Computed values

Crystal & Symmetry & System & measured & Functional & Remark & Result \\
\hline
TiIr$_{3}$ & P6$_{3}$/mmc, hexagonal & vanadium at the titanium position, 1-in-6 replacement & - & HSE12s & - & average DOS within approximately ±0.4 eV of the Fermi level 0.512 states/eV per atom \\
IrPtB$_{4}$ & Pmm2, orthorhombic & - & - & PET-OMAD-S (machine-learned potential) & - & mixing energy relative to IrB$_{2}$ and PtB$_{2}$ in the Pmmn structure 11.32 meV/atom \\
stannite-type copper cadmium tin selenide & - & - & band gap 0.9 eV (stannite, 298 K) & r²SCAN+D3(BJ) & - & calculated largest spacing between adjacent energy levels near the Fermi level 0.576 eV; calculated energy separation between the highest filled and lowest empty states 0.000 eV \\
MoRh4 & I4/m & (110) surface, 8.5 Å film & - & rev-vdW-DF2 & - & average DOS within approximately ±0.2 eV of the Fermi level 1.266 states/eV per atom \\
ZnReF$_{6}$ & R-3, rhombohedral & - & - & r2SCAN meta-GGA & - & net magnetization 0.38 μB per atom \\
TaNb$_{4}$Fe & C2/m, monoclinic & - & - & HSE12s & - & calculated band gap 0.00 eV \\
Cu$_{2}$ZrTe$_{3}$ & C2/m, monoclinic & (001) facet, 14.3 Å thick & - & DFT-LDA & - & vacuum work function 4.47 eV \\
TlP5 & Pmc21 & - & - & TASK & - & calculated largest spacing between adjacent energy levels near the Fermi level 1.788 eV; calculated energy separation between the highest filled and lowest empty states 1.788 eV \\
MgCdS2 & Pna21 & (010) surface, 8.1 Å film & - & PET-OMAD-S (machine-learned potential) & - & specific surface energy 0.47 J m⁻² \\
paramontroseite vanadium dioxide & Pnma, orthorhombic & (100) facet, 9.3 Å thick & - & r2SCAN meta-GGA & - & average nearest-neighbor distance ⟨d$_{NN}$⟩ 1.811 Å; extent of the slab's atomic coordinates along the surface normal 8.812 Å; min. internuclear distance 1.750 Å \\
SnI$_{2}$O$_{6}$F$_{2}$ & P2$_{1}$, monoclinic & neutral fluorine vacancy (site 2 of 2), 44-atom supercell & - & vdW-DF-cx & - & total spin moment m$_{s}$ of the cell 1 Bohr magnetons; maximum local spin moment 0.413 Bohr magnetons \\
TaNb$_{2}$N$_{3}$ & P-3m1, trigonal & bismuth at the niobium position (site 1 of 2), 1-in-16 replacement & - & r2SCAN meta-GGA & - & lattice parameter along the a axis 2.981 Å; unit-cell edge length c 16.90 Å; average bond length at the dopant site (6 nearest neighbors) 2.408 Å; volumetric strain based on volume per atom 1.856 % \\
1T-palladium diselenide & - & ultrathin sheet, 1L & - & PBEsol+DMFT & - & largest persistent d-electron local moment in the paramagnet 0.000 Bohr magnetons; max. instantaneous d moment 0.986 Bohr magnetons \\
BaYAg$_{2}$ & P4/mmm, tetragonal & - & - & r2SCAN meta-GGA & - & volume 28.2 Å³/atom \\
TaSn$_{3}$S$_{8}$ & C2/m, monoclinic & ultrathin sheet, 1L & - & r²SCAN+D3(BJ) & - & vacuum work function 5.57 eV \\
Ga$_{2}$Al$_{2}$BN$_{5}$ & Imm2, orthorhombic & silicon at the nitrogen position (site 1 of 5), 10% Si doping & - & r2SCAN meta-GGA & doubtful & total spin moment m$_{s}$ of the cell 0.200 Bohr magnetons; maximum local spin moment 0.075 Bohr magnetons \\